Computed values

* chalcopyrite ZnSnP2 (space group I-42d), (110) surface, 4.0 Å film: PBE0@PBE computed electronic band gap 2.5 eV; vs observed: bulk ZnSnP2 (chalcopyrite, I-42d): band gap = 1.66 eV (at Γ)
* C54 TiSi2 (space group Fddd), (010) surface, 8.3 Å film: GGA-PBE average nearest-neighbor distance 2.515 Å, slab thickness between the outermost nuclei 7.169 Å, min. internuclear distance 2.502 Å
* Pd2GeSi (space group Pmn21), (100) surface, 7.0 Å film: GGA-PBEsol DOS near E_F (about ±0.2 eV) 0.401 states/eV per atom
* CuPt-ordered Ga0.5Al0.5As: PET-MAD-S 1.6 (machine-learned potential) max. Γ phonon freq. (computed cell) 384.0 cm-1